First-principles data

Calculations on rhombohedral ordered Sn0.4375Si0.5625 (R3m) with PET-OMAD-S (machine-learned potential) yield an elastic modulus C44 of 20.15 GPa, a Voigt-Reuss-Hill Poisson ratio ν_VRH of 0.320, a calculated Vickers hardness (empirical relation) of 3.658 GPa, a polycrystalline P-wave velocity of 4.580 km s⁻¹, a speed of sound (shear waves, polycrystal) of 2.357 km s⁻¹ and a θ_D from the mean sound velocity of 265.9 K.